Simulation summary

Task: estimate the r²SCAN's bands with HSE06's correction to the gap (without spin-orbit coupling) result for 8H-carborundum (temperature: 300, carriers: holes, doping: 19).
Answer: calculated band gap of the bands used 2.65 eV

Q: What does r²SCAN's bands with HSE06's correction to the gap (without spin-orbit coupling) give for titanium nitride fluoride (TiNF) (Pmmn, #59) (temperature: 300, carriers: electrons, doping: 19)?
A: The calculated band gap of the bands used is 1.75 eV.